Simulation summary

- Ta2W2FeB4 (C2/m): r2SCAN magnetization M 0.2 μB/atom
- YSiH (Cmcm): vdW-DF-cx magnetization M 0.0 μB/atom
- Y4Cr2NbSbO14 (P2221): r²SCAN+U (remark: the magnetic order is undecided) magnetization M 0.3 μB/atom
- Cs2NaSbF6 (Fm-3m): r2SCAN magnetization M 0.0 μB/atom
- defect chalcopyrite mercury thiogallate (I-4): r²SCAN+rVV10 magnetization M 0.0 μB/atom
- AcTiO3 (Pnma): r2SCAN (remark: the magnetic order is undecided) magnetization M 0.0 μB/atom
- Sr2Ti5O12 (Amm2): r2SCAN magnetization M 0.0 μB/atom
- Li2TiO2 (P63/mmc): r2SCAN magnetization M 0.0 μB/atom